According to derived from Berry phases for the Born charges (r²SCAN+U), V2In2O7 (C2/m) has a largest principal component of the Born dynamical charge on vanadium of 5.32 e.

At the derived from Berry phases for the Born charges (r²SCAN+U) level, V3InO8 (P1) shows a largest principal component of the Born dynamical charge on vanadium of 6.66 e.

At the derived from Berry phases for the Born charges (r²SCAN+U) level, LuV2O6 (P-1) shows a largest principal component of the Born dynamical charge on vanadium of 6.58 e.

At the derived from Berry phases for the Born charges (r²SCAN+U) level, VAl2O5 (Cmcm) shows a largest principal component of the Born dynamical charge on vanadium of 6.09 e.

At the derived from Berry phases for the Born charges (r²SCAN+U) level, V4Fe2O13 (P2_1/c) shows a largest principal component of the Born dynamical charge on vanadium of 5.72 e.

At the derived from Berry phases for the Born charges (r²SCAN+U) level, Sc4V2O9 (P-3c1) shows a largest principal component of the Born dynamical charge on vanadium of 3.70 e.

According to derived from Berry phases for the Born charges (r²SCAN+U), GeV3O9 (P4/ncc) has a largest principal component of the Born dynamical charge on vanadium of 4.69 e.

At the derived from Berry phases for the Born charges (r²SCAN+U) level, V2Mg2CuO8 (P2_1/c) shows a largest principal component of the Born dynamical charge on vanadium of 4.20 e.

At the derived from Berry phases for the Born charges (r²SCAN+U) level, orthorhombic CrVO4 (Cmcm) shows a largest principal component of the Born dynamical charge on vanadium of 4.81 e.

According to derived from Berry phases for the Born charges (r²SCAN+U), VHfO4 (C2/m) has a largest principal component of the Born dynamical charge on vanadium of 5.26 e.

According to derived from Berry phases for the Born charges (r²SCAN+U), calcite-type VBO3 has a largest principal component of the Born dynamical charge on vanadium of 3.80 e.

According to derived from Berry phases for the Born charges (r²SCAN+U), V5O12 (P2_1/c) has a largest principal component of the Born dynamical charge on vanadium of 10.38 e.